Computed values

compound  symmetry  case  functional  near-Fermi-level density of states (DOS, window half-width ≈ 0.2 eV) [states/eV per atom]
SrCaMg₂Zn₂Ge₄  C222, no. 21  under uniaxial strain of +2% in the [001] direction  WC  0.298